{"compound": "Ti6N", "space_group": "P-31m", "system": "+0.5% biaxial strain in the (0001) plane", "method": "GFN1-xTB (tight binding)", "remark": "without LO-TO splitting", "highest zone-center phonon [cm⁻¹]": 326}